{"formula": "CaRhSiN", "sg": "P4/nmm, tetragonal", "xc": "HSE06", "theoretical band gap [eV]": 0.0}